Simulation summary

crystal, space group, theory, volume per atom [Å³ per atom]
orthorhombic Ca₂MgO₃, Immm, PBEsol, 12.2